Within DFT (r2SCAN), Zn4MoN4 (I-4) is found to have a V/N of 12.3 Å³/atom.
Within DFT (r2SCAN), orthorhombic Ba3HfO5 (Immm) is found to have a density ρ of 6.90 g/cc, an E_compound − E_competing phases of 58 meV per atom and an atomization energy per atom of 6.18 eV per atom.
Within DFT (r2SCAN), monoclinic Sr2MgAlN3 (C2/c) is found to have a ΔH_f of -0.99 eV per atom.
Within DFT (r2SCAN), the orthorhombic Ti4GeN2 (131) surface (Cmcm) is found to have a specific surface energy of 1.90 J/m2.
tetragonal HgCo4Te4 (I4/mmm) was studied in r2SCAN+rVV10, where its ΔH_f equals 0.02 eV per atom.
Within r2SCAN+U, monoclinic BaPbCr2O5 (P2_1) is found to have a ΔH_f of -2.23 eV per atom.
cubic BaLaCoGa6 (F-43m) was studied in DFT (r2SCAN), where its V/N equals 21.0 Å³/atom.
Within hybrid DFT (HSE06), orthorhombic Ca2CoO4 (Fddd) is found to have a calculated E_g (direct) of 2.86 eV.
cubic NiPd6Sn (Fm-3m) was studied in DFT (PBEsol), where its calculated energy band gap equals 0.00 eV.
tetragonal Cd4TeSeS2 (I-42m) was studied in derived from AFQMC on cohesion (with the RPA's size correction), where its correlation contribution to E_coh equals 1.08 eV per atom.
Within r2SCAN+rVV10, monoclinic Ru2InSb5 (P2_1) is found to have a V/N of 24.3 Å³/atom.
Within r2SCAN+U, PbCuF4 (I4/mcm) is found to have a V/N of 14.7 Å³/atom.
Within DFT (r2SCAN), rhombohedral NbRh3Bi12 (R-3) is found to have a V/N of 29.6 Å³/atom.
Within AFQMC on cohesion (with the RPA's size correction), trigonal AlSi3C3N (P3m1) is found to have an AFQMC atomization energy per atom of 6.30 eV per atom and a correlation fraction of the cohesive energy (E_coh^corr/E_coh) of 32 %.
Within DFT (r2SCAN), tetragonal ThMn4Al8 (I4/mmm) is found to have a net magnetization of 0.00 μ_B/atom.
Within DFT (r2SCAN), monoclinic VPd3S (Cc) is found to have a maximum on-site magnetic moment of 1.81 μ_B, a saturation magnetization of 0.00 T, a Fermi-level spin polarization magnitude of 0.00 % and an energy change from FM to the most stable non-FM ordering of -42 meV per magnetic atom.
orthorhombic RbCuO (Cmcm) (no spin) was studied in r2SCAN+U, where its ΔH_f equals -1.10 eV per atom.
rhombohedral Co2NiCu5 (R-3m) was studied in DFT (r2SCAN), where its shear modulus G equals 69 GPa and its Young's modulus equals 184 GPa.
monoclinic MnAlB3O7 (C2/m) was studied in r2SCAN+U (remark: the magnetic order is undecided), where its maximum on-site magnetic moment equals 4.48 μ_B, its saturation magnetization equals 0.00 T and its energy change from FM to the most stable non-FM ordering equals 0.0 meV per magnetic atom.
Within r2SCAN+rVV10, hexagonal Co2GaTaS6 (P6_3/mmc) is found to have a V/N of 16.7 Å³/atom.
Within DFT (r2SCAN), triclinic Zr6RuO (P-1) is found to have a shear modulus G of 65 GPa and a Young's modulus of 167 GPa.
Within DFT (PBEsol), Hf25Zr6FeC32 (Pm-3m) is found to have a shear modulus G of 183 GPa and a Young's modulus of 440 GPa.
Within DFT (r2SCAN), tetragonal Cu2ZnSiO4 (I-42m) is found to have a V/N of 11.1 Å³/atom.
Cs2Mg2Be3F12 (P213) was studied in a fit to the RPA's screening (on r2SCAN's bands), where its inverse screening length equals 1.41 Å⁻¹.